Formula & Method & Hirshfeld charge on the W in the first reactant [e] & H-Br distance (reacting bond in the second reactant) [Å] & H-Br Mayer bond order (reacting bond in the second reactant) \\
\hline
gas-phase reaction between WOCl4 and HBr yielding the addition product W(OH)BrCl4 & ωB97X-D3(BJ) & 0.69 & 1.42 & 0.99 \\